{"compound": "orthorhombic Bi3GaO6", "space_group": "Cmc2_1", "system": "(110) slab", "method": "the study of adsorption in HSE06 (starting from r2SCAN's structures)", "energy of adsorption of OH from the Heyd–Scuseria–Ernzerhof (HSE06) functional [eV]": 1.58}
{"compound": "orthorhombic ZnMnGeO4", "space_group": "Pnma", "system": "(100) slab, slab: large", "method": "the study of adsorption in HSE06 (starting from r2SCAN's structures)", "energy of adsorption of OH from the Heyd–Scuseria–Ernzerhof (HSE06) functional [eV]": 0.47}
{"compound": "Ti3V3Ge5", "space_group": "C2/m", "system": "(100) surface", "method": "the study of adsorption in HSE06 (starting from r2SCAN's structures)", "energy of adsorption of OH from the Heyd–Scuseria–Ernzerhof (HSE06) functional [eV]": -1.817}
{"compound": "AlGeO3", "space_group": "P-31m", "system": "(10-10) surface", "method": "the study of adsorption in HSE06 (starting from r2SCAN's structures)", "energy of adsorption of OH from the Heyd–Scuseria–Ernzerhof (HSE06) functional [eV]": 1.58}
{"compound": "triclinic Hf7N8", "space_group": "P-1", "system": "(212) slab", "method": "the study of adsorption in HSE06 (starting from r2SCAN's structures)", "energy of adsorption of OH from the Heyd–Scuseria–Ernzerhof (HSE06) functional [eV]": -1.68}
{"compound": "monoclinic InNbO4", "space_group": "C2/m", "system": "(001) slab", "method": "the study of adsorption in HSE06 (starting from r2SCAN's structures)", "energy of adsorption of OH from the Heyd–Scuseria–Ernzerhof (HSE06) functional [eV]": 2.37}
{"compound": "perovskite SrBiO3", "system": "(111) slab", "method": "the study of adsorption in HSE06 (starting from r2SCAN's structures)", "remark": "at this coverage", "energy of adsorption of OH from the Heyd–Scuseria–Ernzerhof (HSE06) functional [eV]": 1.14}
{"compound": "shandite-type Pd3Pb2Se2", "system": "(0001) slab", "method": "the study of adsorption in HSE06 (starting from r2SCAN's structures)", "energy of adsorption of OH from the Heyd–Scuseria–Ernzerhof (HSE06) functional [eV]": 0.45, "HSE06-calculated oxygen adsorption energy ΔE_O [eV]": 2.34, "atomic oxygen adsorption energy minus OH adsorption energy with the HSE06 hybrid functional [eV]": 1.90}
{"compound": "tetragonal ScZrN2", "space_group": "P4/mmm", "system": "(110) slab", "method": "the study of adsorption in HSE06 (starting from r2SCAN's structures)", "energy of adsorption of OH from the Heyd–Scuseria–Ernzerhof (HSE06) functional [eV]": -1.28}
{"compound": "monoclinic Y2O2(O2)", "space_group": "C2/m", "system": "(11-1) slab", "method": "the study of adsorption in HSE06 (starting from r2SCAN's structures)", "energy of adsorption of OH from the Heyd–Scuseria–Ernzerhof (HSE06) functional [eV]": 1.54}
{"compound": "HoTaO4", "space_group": "P2/c", "system": "(010) surface", "method": "the study of adsorption in HSE06 (starting from r2SCAN's structures)", "energy of adsorption of OH from the Heyd–Scuseria–Ernzerhof (HSE06) functional [eV]": 2.16}
{"compound": "MgZnO2", "space_group": "P3m1", "system": "(11-20) surface", "method": "the study of adsorption in HSE06 (starting from r2SCAN's structures)", "energy of adsorption of OH from the Heyd–Scuseria–Ernzerhof (HSE06) functional [eV]": 1.83}